compound & case & theory & remark & E$_{ads}$ (negative for stable adsorption) [eV] \\
\hline
MeSH adsorbed on α-cristobalite SiO2(101) with 4.9 single silanols per nm² & molecularly adsorbed at 0.61 per nm² & r²SCAN+rVV10 & this method missed its lab check & -0.54 \\